Simulation summary

otherwise H-terminated Si(001)-(2×1) with rebonded SB steps, reaction SbCl3(g) → SbCl2* + Cl* (dissociative adsorption) at two neighbouring rebonded atoms at a step's foot (bare Si and bare Si), 4.73 nm² surface cell
functional: r2SCAN+rVV10
d_Sb-Si (new bond, final state): 2.64 Å
d_Cl-Si (new bond, final state): 2.10 Å